Relaxed structures from a DFT study of C on O's site in La2O3 (P-3m1)

They can include metastable forms and reference structures, such as a clean host or a free molecule. Learned potentials proposed many of the starting structures, and made any amorphous part.

A periodic cell (CLa48O71, charge +6), relaxed in HSE06:
120
Lattice="0 13.6321 0 11.8057 -6.816 0 0 -6.816 -12.254" pbc="T T T"
O 9.661 -10.164 -12.19
O 7.83 -6.851 -12.245
O 9.752 -3.648 -12.179
O 5.96 -3.335 -12.231
O 2.179 -3.215 -12.199
O 7.714 0.038 -12.171
O 5.986 3.329 -12.167
La 0.262 -4.212 -11.159
La 9.67 -1.507 -11.151
La 11.785 -4.583 -10.762
La 7.813 2.296 -10.755
La 2.09 5.634 -10.772
La 5.936 -7.962 -10.712
La 9.805 -7.993 -10.732
La 7.832 -4.625 -10.71
La 3.969 -4.476 -10.743
La 2.061 -1.057 -10.724
La 5.921 -1.113 -10.694
O 10.315 0.875 -10.712
La 3.998 2.285 -10.725
O 1.889 -5.654 -10.315
O 11.758 -2.198 -10.344
O 5.854 -5.709 -10.063
O 9.829 -5.723 -10.083
O 2.004 1.208 -10.103
O 3.96 4.557 -10.082
O 7.84 -9.114 -10.022
O 0.064 -2.268 -10.043
O 7.92 -2.309 -9.973
O 3.959 -2.233 -10.014
O 5.906 1.163 -10
C 10.586 0.719 -9.463
O 10.145 -0.313 -8.853
O 11.242 1.623 -8.844
O 11.79 -4.494 -8.364
O 1.967 5.67 -8.437
O 9.831 -7.944 -8.313
O 7.826 -4.604 -8.261
O 3.87 -4.535 -8.332
O 1.98 -1.061 -8.269
O 8.047 2.164 -8.298
O 5.905 -7.96 -8.214
O 5.869 -1.129 -8.25
O 3.977 2.325 -8.227
La 5.823 -5.68 -7.653
La 9.82 -5.674 -7.725
La 3.912 -2.257 -7.651
La 2 1.211 -7.698
La 7.898 4.51 -7.653
La 0.029 4.586 -7.734
La 1.972 7.911 -7.689
La 7.719 -2.36 -7.558
La 0.016 -2.142 -7.634
La 5.946 1.135 -7.637
La 3.915 4.597 -7.64
La 9.662 1.226 -6.892
O 1.579 -3.625 -6.405
O 9.916 -3.192 -6.271
O 1.752 3.527 -6.252
O 3.728 6.894 -6.28
O 5.931 -3.388 -6.22
O 7.907 -0.149 -6.223
O 11.781 -0.095 -6.208
O 9.908 3.493 -6.178
O 11.783 -6.838 -6.15
O 8.009 -6.863 -6.014
O 3.88 0.064 -6.039
O 6.065 3.374 -6.012
La 0.013 2.312 -4.831
La 9.866 -7.875 -4.722
La 4.019 2.276 -4.655
La 3.921 -4.597 -4.614
La 7.844 -4.601 -4.603
La 9.824 -1.255 -4.557
La 5.85 -1.169 -4.606
La 1.947 -0.991 -4.594
La 1.941 5.672 -4.635
La 5.98 5.655 -4.631
La 0.054 9.128 -4.578
La 7.782 2.364 -4.456
O 9.8 1.136 -4.211
O 3.815 -2.298 -4.05
O 3.945 4.577 -4.099
O 5.874 7.931 -4.058
O 7.84 -2.323 -3.989
O 1.966 7.955 -3.953
O 9.939 -5.639 -3.874
O 5.922 1.091 -3.945
O 1.92 1.273 -3.947
O 11.797 4.584 -3.911
O 11.795 -2.419 -3.847
O 8.006 4.624 -3.825
O 7.808 -4.563 -2.223
O 5.858 -1.187 -2.202
O 9.82 -1.138 -2.181
O 11.777 2.214 -2.181
O 4.04 2.332 -2.24
O 1.971 5.685 -2.217
O 5.919 5.68 -2.239
O 3.948 9.084 -2.21
O 1.934 -1.043 -2.136
O 7.856 2.275 -2.142
La 3.896 -2.29 -1.558
La 2.195 1.197 -1.571
La 3.955 4.595 -1.558
La 0.114 11.217 -1.565
La 9.727 -5.578 -1.478
La 7.832 -2.288 -1.519
La 5.913 1.066 -1.492
La 9.814 1.104 -1.494
La 7.781 4.53 -1.489
La 0.012 4.657 -1.529
La 1.998 7.933 -1.519
La 5.869 7.931 -1.514
O 10.009 5.737 -1.364
O 0.068 2.128 -1.307
O 3.951 0.018 -0.094
O 11.801 -0.044 -0.058
O 2.011 10.276 -0.115
O 3.961 6.829 -0.006

A periodic cell (CLa48O71, charge +5, net moment 1 μB), relaxed in HSE06:
120
Lattice="0 13.6321 0 11.8057 -6.816 0 0 -6.816 -12.254" pbc="T T T"
O 9.865 -10.196 -12.242
O 11.803 -6.859 -12.245
O 7.871 -6.84 -12.228
O 9.797 -3.512 -12.238
O 5.937 -3.362 -12.19
O 2.046 -3.308 -12.246
O 7.819 -0.081 -12.214
O 3.956 0.002 -12.235
O 6.019 3.327 -12.15
La 0.218 -4.269 -11.124
La 9.719 -1.453 -11.108
La 5.939 -7.988 -10.711
La 9.852 -7.963 -10.732
La 7.842 -4.616 -10.709
La 3.958 -4.524 -10.724
La 5.92 -1.158 -10.717
La 2.026 -1.072 -10.707
La 0.002 2.255 -10.732
La 3.988 2.267 -10.717
La 7.824 2.288 -10.741
La 2.031 5.654 -10.73
O 10.134 0.97 -10.564
O 1.893 -5.624 -10.167
O 11.733 -2.233 -10.168
O 7.887 -9.13 -10.051
O 5.876 -5.724 -10.072
O 9.844 -5.691 -10.079
O 1.995 1.186 -10.081
O 3.954 4.543 -10.086
O 0.067 -2.333 -10.003
O 3.933 -2.263 -10.046
O 7.972 -2.298 -9.982
O 5.936 1.139 -10.042
C 10.523 0.754 -9.361
O 10.143 -0.311 -8.766
O 11.242 1.63 -8.771
O 1.982 5.672 -8.365
O 9.839 -7.923 -8.323
O 3.914 -4.551 -8.304
O 7.842 -4.601 -8.271
O 11.801 -4.517 -8.316
O 5.878 -1.158 -8.3
O 1.985 -1.077 -8.26
O 8.04 2.17 -8.286
O 3.975 2.291 -8.257
O 5.92 -7.991 -8.247
La 9.837 -5.679 -7.673
La 3.923 -2.268 -7.662
La 1.987 1.194 -7.651
La 0.046 4.544 -7.659
La 1.98 7.917 -7.665
La 5.864 -5.709 -7.65
La 7.752 -2.36 -7.568
La 0.006 -2.134 -7.579
La 5.934 1.105 -7.648
La 7.919 4.522 -7.646
La 3.93 4.557 -7.648
La 9.645 1.253 -6.838
O 1.657 -3.587 -6.355
O 9.847 -3.074 -6.329
O 11.794 -6.879 -6.162
O 5.973 -3.398 -6.187
O 7.85 -0.114 -6.18
O 1.827 3.485 -6.215
O 9.899 3.499 -6.192
O 0.017 6.856 -6.154
O 3.812 6.871 -6.21
O 3.966 0.015 -6.082
O 7.93 -6.854 -6.049
O 5.997 3.337 -6.031
La 9.847 -7.907 -4.581
La 3.944 -4.594 -4.599
La 7.817 -4.585 -4.608
La 5.86 -1.168 -4.589
La 9.804 -1.226 -4.555
La 1.976 -1.068 -4.635
La 0.063 2.307 -4.588
La 4.011 2.272 -4.647
La 1.976 5.699 -4.63
La 5.932 5.67 -4.64
La 0.083 9.09 -4.566
La 7.728 2.337 -4.452
O 9.78 1.16 -4.185
O 9.878 -5.606 -3.974
O 3.865 -2.318 -4.035
O 1.992 1.186 -3.999
O 3.939 4.552 -4.044
O 5.884 7.94 -3.994
O 0.024 11.364 -3.96
O 7.845 -2.32 -3.941
O 11.804 -2.288 -3.931
O 5.892 1.082 -3.894
O 7.901 4.579 -3.896
O 2.002 7.966 -3.919
O 7.849 -4.575 -2.18
O 1.966 -1.091 -2.22
O 9.812 -1.112 -2.177
O 11.787 2.219 -2.167
O 3.998 2.306 -2.201
O 1.989 5.7 -2.199
O 5.891 5.683 -2.22
O 3.962 9.086 -2.162
O 5.87 -1.19 -2.149
O 7.842 2.265 -2.128
O 0.057 2.262 -2.021
O 9.893 5.71 -1.997
La 9.799 -5.604 -1.569
La 2.117 1.156 -1.599
La 0.01 4.645 -1.566
La 0.075 11.276 -1.604
La 3.887 -2.283 -1.531
La 7.848 -2.285 -1.505
La 5.886 1.073 -1.458
La 9.811 1.128 -1.498
La 3.941 4.571 -1.544
La 7.798 4.554 -1.532
La 2.003 7.946 -1.489
La 5.884 7.927 -1.5
O 3.915 0.012 -0.055
O 1.981 10.279 -0.072

A periodic cell (CLa48O71, charge +6), relaxed in HSE06:
120
Lattice="0 13.6321 0 11.8057 -6.816 0 0 -6.816 -12.254" pbc="T T T"
La 5.96 -7.939 -10.703
La 9.829 -7.917 -10.721
La 7.795 -4.564 -10.682
La 3.928 -4.529 -10.652
La 1.979 -1.101 -10.721
La 5.848 -1.124 -10.703
La 0.001 2.203 -10.676
La 4.012 2.252 -10.682
La 7.88 2.287 -10.652
La 0.001 -4.487 -10.612
La 9.725 -1.242 -10.649
La 2.083 5.573 -10.649
O 1.922 -5.76 -10.187
O 9.885 1.056 -10.186
O 0.001 4.555 -10.231
O 7.892 -9.097 -10.092
O 5.848 -5.672 -10.054
O 9.8 -5.651 -10.114
O 0.001 -2.285 -10.12
O 3.916 -2.281 -10.092
O 7.797 -2.286 -10.061
O 5.96 1.144 -10.054
O 2.007 1.165 -10.114
O 4.01 4.53 -10.061
O 5.962 -7.927 -8.275
O 9.869 -7.924 -8.324
O 3.849 -4.544 -8.293
O 9.815 -1.221 -8.29
O 1.938 -1.108 -8.324
O 5.846 -1.111 -8.275
O 0.001 2.242 -8.339
O 7.958 2.272 -8.293
O 1.993 5.595 -8.291
O 0.001 -4.581 -8.238
O 7.81 -4.538 -8.234
O 3.997 2.277 -8.235
La 9.786 -5.655 -7.673
La 0.001 -2.287 -7.66
La 2.021 1.161 -7.673
La 0.001 4.506 -7.654
La 5.814 -5.675 -7.593
La 3.892 -2.258 -7.638
La 7.78 -2.241 -7.585
La 9.835 1.024 -7.604
La 5.994 1.141 -7.593
La 4.028 4.574 -7.585
La 7.915 4.558 -7.638
La 1.973 7.84 -7.604
O 7.9 -0.004 -6.284
O 3.907 6.812 -6.284
O 9.953 -3.542 -6.054
O 5.764 -3.339 -6.088
O 1.854 3.274 -6.055
O 6.043 3.477 -6.088
O 0.001 6.636 -6.13
O 8.04 -6.844 -6.044
O 1.892 -3.254 -6.038
O 0.001 -0.013 -6.014
O 3.767 -0.028 -6.044
O 9.916 3.562 -6.038
La 9.888 -7.925 -4.737
La 1.92 -1.109 -4.737
La 0.001 2.21 -4.747
La 3.898 -4.485 -4.601
La 7.855 -4.549 -4.633
La 5.821 -1.157 -4.594
La 9.883 -1.208 -4.589
La 3.953 2.267 -4.633
La 7.91 2.331 -4.601
La 1.925 5.608 -4.589
La 5.987 5.659 -4.594
La 0.001 9.09 -4.618
O 7.867 -2.246 -4.051
O 5.941 1.116 -4.058
O 3.941 4.57 -4.051
O 5.867 7.932 -4.058
O 9.827 1.101 -4.041
O 1.981 7.917 -4.04
O 9.878 -5.708 -3.658
O 3.74 -2.168 -3.743
O 1.93 1.108 -3.658
O 0.001 4.308 -3.723
O 8.067 4.647 -3.743
O 0.001 11.403 -3.638
O 7.627 -4.414 -2.269
O 4.181 2.402 -2.269
O 9.845 -1.15 -2.182
O 5.898 -1.147 -2.211
O 7.876 2.266 -2.213
O 1.962 5.666 -2.182
O 5.91 5.67 -2.211
O 0.001 8.808 -2.235
O 3.932 9.082 -2.213
La 7.84 -2.194 -1.552
La 5.997 1.101 -1.558
La 3.968 4.622 -1.552
La 5.811 7.917 -1.558
La 9.765 1.067 -1.549
La 2.043 7.883 -1.549
La 9.382 -5.433 -1.388
La 4.064 -2.356 -1.403
La 2.427 1.384 -1.387
La 7.744 4.46 -1.403
La 0.001 4.672 -1.392
La 0.001 10.84 -1.367
O 1.103 -0.634 -0.772
C 0.001 0.003 -0.777
O 0.001 1.277 -0.787
O 10.705 6.182 -0.771
O 3.981 0.026 -0.16
O 9.83 3.375 -0.16
O 7.827 6.843 -0.16
O 1.978 10.191 -0.161
O 9.76 -3.419 -0.148
O 2.048 3.397 -0.147
O 5.796 -3.359 -0.035
O 7.838 -0.002 -0.026
O 6.012 3.458 -0.035
O 0.001 6.692 0
O 3.97 6.814 -0.026

A periodic cell (CLa48O71, charge +4), relaxed in HSE06:
120
Lattice="0 13.6321 0 11.8057 -6.816 0 0 -6.816 -12.254" pbc="T T T"
La 9.827 -7.957 -10.737
La 5.924 -7.918 -10.726
La 0.001 -4.619 -10.652
La 3.956 -4.523 -10.684
La 7.839 -4.54 -10.703
La 9.843 -1.164 -10.685
La 1.981 -1.141 -10.737
La 5.884 -1.102 -10.726
La 0.001 2.191 -10.702
La 3.968 2.276 -10.703
La 7.852 2.293 -10.684
La 1.964 5.652 -10.685
O 7.861 -9.082 -10.105
O 2.012 -5.699 -10.08
O 5.892 -5.655 -10.065
O 9.805 -5.686 -10.111
O 0.001 -2.336 -10.144
O 3.946 -2.266 -10.105
O 7.853 -2.256 -10.102
O 2.003 1.13 -10.111
O 9.796 1.117 -10.08
O 5.915 1.161 -10.065
O 0.001 4.464 -10.124
O 3.955 4.56 -10.102
O 9.869 -7.956 -8.332
O 5.929 -7.922 -8.308
O 3.916 -4.526 -8.284
O 1.939 -1.14 -8.332
O 5.879 -1.106 -8.308
O 0.001 2.203 -8.314
O 7.892 2.29 -8.284
O 7.84 -4.518 -8.248
O 9.845 -1.181 -8.249
O 3.968 2.298 -8.248
O 1.962 5.635 -8.249
O 0.001 9.008 -8.183
La 9.793 -5.679 -7.692
La 0.001 -2.328 -7.706
La 3.927 -2.256 -7.656
La 2.015 1.137 -7.692
La 7.88 4.56 -7.656
La 5.85 -5.674 -7.606
La 7.823 -2.219 -7.624
La 5.958 1.142 -7.606
La 9.79 1.068 -7.599
La 0.001 4.491 -7.648
La 3.985 4.597 -7.624
La 2.018 7.884 -7.599
O 7.854 0.003 -6.271
O 3.953 6.819 -6.271
O 8.006 -6.86 -6.096
O 9.948 -3.529 -6.06
O 1.945 -3.287 -6.069
O 5.776 -3.315 -6.073
O 0.001 -0.032 -6.054
O 3.802 -0.044 -6.096
O 1.86 3.288 -6.06
O 6.031 3.501 -6.073
O 9.863 3.529 -6.069
O 0.001 6.613 -6.004
La 9.89 -7.945 -4.783
La 1.918 -1.129 -4.783
La 0.001 2.193 -4.777
La 3.913 -4.477 -4.598
La 7.87 -4.54 -4.628
La 5.838 -1.152 -4.596
La 9.902 -1.208 -4.582
La 3.937 2.276 -4.628
La 7.895 2.339 -4.598
La 1.906 5.608 -4.582
La 5.969 5.664 -4.596
La 0.001 9.052 -4.625
O 5.927 1.125 -4.054
O 5.88 7.941 -4.054
O 7.872 -2.244 -4.039
O 9.808 1.105 -4.039
O 3.936 4.572 -4.039
O 1.999 7.921 -4.039
O 9.876 -5.725 -3.748
O 3.728 -2.154 -3.744
O 1.931 1.091 -3.748
O 0.001 4.263 -3.707
O 8.08 4.662 -3.744
O 0.001 11.387 -3.746
O 7.687 -4.439 -2.275
O 4.121 2.377 -2.275
O 0.001 8.852 -2.259
O 5.888 -1.152 -2.209
O 9.867 -1.152 -2.181
O 7.867 2.289 -2.213
O 1.941 5.664 -2.181
O 5.92 5.664 -2.209
O 3.941 9.105 -2.213
La 7.854 -2.218 -1.551
La 5.963 1.113 -1.558
La 3.954 4.598 -1.551
La 5.845 7.929 -1.558
La 9.778 1.092 -1.55
La 2.03 7.908 -1.55
La 9.511 -5.503 -1.421
La 4.039 -2.336 -1.4
La 2.297 1.313 -1.421
La 7.768 4.48 -1.4
La 0.001 4.641 -1.377
La 0.001 10.972 -1.418
O 1.146 -0.671 -0.699
O 0.001 1.317 -0.69
O 10.662 6.145 -0.699
C 0.001 -0.011 -0.164
O 4.018 0.094 -0.155
O 9.868 3.3 -0.161
O 7.79 6.91 -0.155
O 1.94 10.116 -0.161
O 9.697 -3.41 -0.147
O 5.779 -3.349 -0.055
O 2.111 3.406 -0.147
O 6.029 3.467 -0.055
O 7.846 0.002 -0.042
O 0.001 6.676 -0.007
O 3.962 6.819 -0.042

A periodic cell (CLa48O71, charge +5, net moment 1 μB), relaxed in HSE06:
120
Lattice="0 13.6321 0 11.8057 -6.816 0 0 -6.816 -12.254" pbc="T T T"
O 7.913 -6.867 -12.171
O 5.904 -3.423 -12.227
O 9.833 -3.341 -12.237
O 1.974 3.436 -12.241
O 5.969 3.358 -12.193
La 7.856 -4.543 -10.768
La 0.032 2.311 -10.763
La 3.978 2.33 -10.807
La 5.981 -7.95 -10.731
La 9.781 -7.905 -10.66
La 0.011 -4.574 -10.694
La 3.978 -4.551 -10.739
La 5.874 -1.163 -10.731
La 9.782 -1.237 -10.672
La 2.024 -1.109 -10.715
La 7.777 2.274 -10.654
La 2.033 5.698 -10.743
O 0 -2.262 -10.174
O 9.794 1.097 -10.153
O 5.895 -5.694 -10.083
O 1.995 -5.647 -10.06
O 9.879 -5.634 -10.086
O 3.914 -2.295 -10.077
O 5.878 1.103 -10.057
O 1.999 1.153 -10.131
O 0.023 4.575 -10.115
O 3.992 4.604 -10.116
O 7.876 -9.12 -10.012
O 7.833 -2.284 -10.048
O 3.975 2.328 -8.373
O 9.827 -7.954 -8.292
O 3.97 -4.538 -8.26
O 7.854 -4.549 -8.315
O 9.822 -1.158 -8.292
O 1.967 -1.143 -8.347
O 2.011 5.716 -8.328
O 5.976 -7.91 -8.208
O 5.881 -1.15 -8.238
O 7.867 2.239 -8.234
O 11.768 2.216 -8.223
O 0.077 2.268 -8.09
La 2.136 1.091 -7.805
La 9.781 -5.687 -7.696
La 5.908 -5.643 -7.651
La 0.007 -2.291 -7.66
La 9.791 1.094 -7.668
La 0.046 4.64 -7.709
La 3.988 4.575 -7.658
La 2.022 7.985 -7.656
La 3.903 -2.267 -7.618
La 7.825 -2.283 -7.632
La 5.852 1.133 -7.618
La 7.883 4.497 -7.599
O 1.956 -3.347 -6.173
O 3.856 0.09 -6.205
O 11.762 -6.888 -6.066
O 5.87 3.395 -6.129
O 2.012 3.511 -6.084
O 9.846 3.525 -6.055
O 3.843 6.791 -6.064
O 6.024 -3.456 -6.048
O 9.912 -3.503 -5.994
O 7.981 -0.083 -6.043
O 8.167 -6.651 -5.922
O 0.002 6.466 -5.947
La 0.242 2.145 -5.422
La 2.071 5.77 -4.663
La 9.829 -8.062 -4.646
La 3.944 -4.512 -4.603
La 7.809 -4.514 -4.628
La 1.951 -1.109 -4.59
La 5.934 -1.148 -4.564
La 9.772 -1.094 -4.633
La 3.933 2.296 -4.589
La 7.85 2.253 -4.599
La 5.897 5.669 -4.583
La 0 9.123 -4.584
O 3.942 -2.233 -3.98
O 5.887 1.115 -3.967
O 9.845 1.152 -3.977
O 7.855 4.517 -3.969
O 5.884 7.946 -3.974
O 1.975 8.004 -3.972
O 7.886 -2.281 -3.903
O 1.818 1.241 -3.942
O 3.945 4.567 -3.935
O 0.009 11.358 -3.922
O 10.465 -5.088 -3.43
O 11.564 -3.125 -3.428
C 10.941 -4.066 -2.93
O 7.915 -4.634 -2.194
O 1.975 -1.12 -2.185
O 9.925 -1.125 -2.191
O 3.947 2.284 -2.19
O 7.864 2.253 -2.168
O 11.797 2.314 -2.164
O 1.83 5.675 -2.248
O 5.884 5.666 -2.183
O 9.792 5.792 -2.222
O 3.944 9.116 -2.171
O 5.933 -1.153 -2.131
La 7.924 -2.312 -1.514
La 3.933 -2.249 -1.536
La 2.046 1.115 -1.481
La 5.891 1.136 -1.527
La 9.841 1.158 -1.539
La 7.842 4.526 -1.539
La 3.885 4.566 -1.546
La 11.789 4.594 -1.533
La 5.881 7.936 -1.544
La 1.97 7.989 -1.543
La 9.635 -5.806 -1.062
La 0.001 4.782 -1.078
O 0.015 0.247 -0.158
O 1.812 3.342 -0.153
O 9.896 -3.448 -0.084
O 3.829 0.088 -0.089
O 3.891 6.767 -0.043
O 7.832 6.766 0.001
O 0.015 6.874 -0.017

A periodic cell (CLa48O71, charge +3, net moment 1 μB), relaxed in HSE06:
120
Lattice="0 13.6321 0 11.8057 -6.816 0 0 -6.816 -12.254" pbc="T T T"
O 9.814 -10.213 -12.164
O 7.86 -6.845 -12.176
O 1.978 3.445 -12.244
O 5.913 3.41 -12.199
La 3.94 -4.56 -10.753
La 7.849 -4.554 -10.775
La 0.036 2.302 -10.752
La 3.976 2.335 -10.785
La 11.801 -11.384 -10.658
La 9.804 -7.95 -10.684
La 5.952 -7.936 -10.717
La 5.883 -1.163 -10.738
La 9.792 -1.177 -10.717
La 1.977 -1.123 -10.727
La 7.834 2.286 -10.685
La 2.015 5.72 -10.749
O 5.878 -5.676 -10.079
O 9.877 -5.64 -10.115
O 0.003 -2.283 -10.076
O 3.908 -2.289 -10.094
O 7.853 -2.286 -10.098
O 5.887 1.113 -10.09
O 9.809 1.116 -10.076
O 2.001 1.15 -10.113
O 0.014 4.567 -10.125
O 3.97 4.599 -10.086
O 7.852 -9.1 -10.008
O 1.975 -5.648 -10.023
O 7.851 -4.565 -8.356
O 9.826 -7.955 -8.295
O 3.958 -4.541 -8.26
O 5.899 -1.154 -8.297
O 1.969 -1.136 -8.318
O 9.829 -1.14 -8.326
O 3.975 2.317 -8.344
O 1.992 5.709 -8.314
O 5.959 -7.897 -8.192
O 11.773 2.211 -8.168
O 7.873 2.254 -8.244
O 0.075 2.26 -8.146
La 2.112 1.097 -7.768
La 9.795 -5.671 -7.705
La 0.013 4.61 -7.709
La 5.91 -5.619 -7.642
La -0.001 -2.285 -7.635
La 3.932 -2.262 -7.638
La 7.87 -2.3 -7.635
La 5.879 1.111 -7.642
La 9.78 1.083 -7.635
La 7.881 4.507 -7.604
La 3.97 4.581 -7.648
La 2.02 7.972 -7.63
O 9.803 -3.435 -6.182
O 3.946 0.032 -6.225
O 11.751 -6.895 -6.063
O 1.98 -3.362 -6.133
O 6.011 -3.437 -6.092
O 7.947 -0.077 -6.085
O 5.897 3.405 -6.108
O 2.019 3.505 -6.077
O 3.85 6.784 -6.056
O 9.83 3.523 -6.037
O 8.169 -6.645 -5.925
O 11.801 -0.359 -5.936
La 0.213 2.156 -5.252
La 9.857 -8.017 -4.632
La 3.954 -4.531 -4.59
La 7.901 -4.512 -4.576
La 1.97 -1.158 -4.612
La 9.819 -1.168 -4.573
La 5.933 -1.141 -4.584
La 3.972 2.299 -4.614
La 7.873 2.266 -4.585
La 2.045 5.714 -4.646
La 5.914 5.683 -4.577
La 0.003 9.096 -4.576
O 3.95 -2.253 -3.966
O 5.906 1.128 -3.957
O 9.851 1.125 -3.966
O 1.935 1.165 -4.042
O 7.873 4.539 -3.951
O 1.976 7.971 -3.969
O 5.919 7.957 -3.965
O 7.87 -2.269 -3.899
O 3.97 4.564 -3.932
O 0.016 11.332 -3.923
O 11.453 -3.011 -3.555
O 10.319 -5.031 -3.549
C 11.177 -4.183 -2.851
O 1.857 5.644 -2.255
O 1.958 -1.099 -2.192
O 3.906 2.277 -2.2
O 7.869 2.269 -2.154
O 5.901 5.678 -2.168
O 9.828 5.789 -2.228
O 0.003 9.102 -2.159
O 3.937 9.104 -2.166
O 7.863 -4.574 -2.142
O 5.903 -1.13 -2.136
O 9.858 -1.104 -2.137
La 1.932 1.168 -1.581
La 7.876 -2.276 -1.489
La 3.918 -2.244 -1.526
La 5.871 1.152 -1.522
La 9.842 1.154 -1.514
La 3.907 4.56 -1.534
La 7.881 4.558 -1.53
La 11.793 4.569 -1.525
La 1.973 7.936 -1.534
La 5.891 7.947 -1.522
La 9.749 -5.685 -1.238
La 11.768 -2.19 -1.248
O 0.013 0.213 -0.098
O 1.818 3.343 -0.103
O 3.874 6.765 -0.061
O 3.826 0.081 -0.036
O 5.867 3.39 0
O 9.858 3.478 -0.033
O 0.035 6.798 -0.004
O 7.895 6.81 -0.009

A periodic cell (CLa48O71, charge +4), relaxed in HSE06:
120
Lattice="0 13.6321 0 11.8057 -6.816 0 0 -6.816 -12.254" pbc="T T T"
O 3.945 0.022 -12.25
O 9.8 -10.224 -12.164
O 3.986 -6.859 -12.222
O 7.834 -6.835 -12.236
O 1.978 -3.337 -12.214
O 0.037 0.112 -12.227
O 2.046 3.408 -12.208
O 5.981 3.371 -12.2
O 9.76 -3.422 -12.072
O 7.817 -0.04 -12.064
C 11.771 -0.058 -11.913
O 11.797 -1.284 -11.486
O 10.735 0.605 -11.509
La 11.797 -4.656 -10.873
La 7.75 2.333 -10.864
La 0.225 -4.255 -10.815
La 9.403 -1.38 -10.844
La 2.339 5.73 -10.807
La 9.82 -7.979 -10.732
La 5.987 -7.946 -10.712
La 7.853 -4.652 -10.711
La 4.009 -4.484 -10.724
La 2.013 -1.05 -10.721
La 5.798 -1.085 -10.71
La 3.923 2.287 -10.728
O 2.026 -5.642 -10.165
O 7.878 -9.107 -10.061
O 9.859 -5.725 -10.103
O 0.042 -2.137 -10.065
O 1.951 1.174 -10.076
O 5.868 1.174 -10.07
O 5.891 -5.704 -10.038
O 7.619 -2.415 -10.007
O 3.9 -2.246 -10.033
O 4.073 4.521 -10.027
O 9.867 -1.112 -8.566
O 11.708 -11.374 -8.485
O 11.775 -4.309 -8.532
O 8.052 2.14 -8.518
O 1.905 5.613 -8.471
O 9.844 -7.956 -8.266
O 3.929 -4.535 -8.283
O 5.945 -7.965 -8.222
O 7.894 -4.591 -8.245
O 1.956 -1.079 -8.235
O 5.873 -1.092 -8.242
O 3.928 2.283 -8.238
La 9.89 -5.654 -7.684
La 1.915 1.225 -7.673
La 5.954 1.171 -7.677
La 7.915 4.466 -7.661
La 1.938 7.939 -7.729
La 5.89 -5.69 -7.631
La 0.003 -2.288 -7.645
La 3.911 -2.254 -7.626
La 7.83 -2.289 -7.621
La 3.93 4.566 -7.633
La 11.784 -2.221 -7.47
La 9.862 1.095 -7.476
O 11.783 -6.633 -6.154
O 1.869 -3.487 -6.202
O 9.906 -3.294 -6.169
O 7.992 0.001 -6.174
O 11.78 -0.001 -6.22
O 6.06 3.32 -6.169
O 9.83 3.279 -6.181
O 1.834 3.462 -6.175
O 3.816 6.787 -6.201
O 5.945 -3.387 -6.136
O 7.915 -6.84 -6.024
O 3.921 0.019 -6.032
La 3.887 -4.559 -4.672
La 7.805 -4.548 -4.654
La 1.974 -1.072 -4.666
La 3.994 2.224 -4.657
La 5.958 5.668 -4.661
La 9.81 -7.866 -4.62
La 9.807 -1.163 -4.559
La 5.865 -1.145 -4.636
La 0.006 2.292 -4.598
La 7.894 2.264 -4.601
La 2.018 5.676 -4.604
La 0.01 9.093 -4.628
O 9.812 -5.617 -3.957
O 3.881 -2.284 -4.012
O 7.852 -2.275 -3.956
O 5.939 1.117 -3.958
O 1.981 1.173 -3.963
O 3.98 4.52 -4.029
O 11.791 4.571 -4.033
O 1.953 7.945 -3.956
O 5.85 7.934 -4.024
O 9.863 1.11 -3.942
O 7.919 4.547 -3.937
O 0.011 4.567 -3.929
O 7.788 -4.545 -2.178
O 5.866 -1.157 -2.195
O 1.949 -1.101 -2.168
O 3.963 2.263 -2.212
O 7.893 2.271 -2.152
O 11.798 2.272 -2.157
O 2.003 5.674 -2.173
O 5.927 5.687 -2.21
O 3.929 9.094 -2.215
O 9.832 -1.153 -2.122
O 0.009 2.266 -2.088
O 9.872 5.735 -2.048
La 9.751 -5.562 -1.587
La 3.921 -2.285 -1.589
La 2.042 1.182 -1.592
La 3.981 4.527 -1.555
La 7.833 4.518 -1.572
La 0.031 4.578 -1.552
La 5.829 7.939 -1.574
La 0.034 11.299 -1.641
La 7.825 -2.253 -1.54
La 5.917 1.127 -1.526
La 9.827 1.102 -1.537
La 1.992 7.937 -1.542
O 5.825 3.389 -0.066
